Computed values

Crystal; Space group; Theory; Volume [Å³/atom]
PdCo2Si6; Immm; PBEsol; 13